{"formula": "ordered GaP0.5Sb0.5", "sg": "Pmc21", "xc": "PBEsol", "K_0 [GPa]": 66}